formula	space group	case	method	remark	surface energy per unit area [J m⁻²]
(1 1 0) ordered Mg0.5Cd0.5S surface	P4/mmm	8.0 Å thick	PBE	doubtful: it includes the strain energy of another functional's geometry	0.29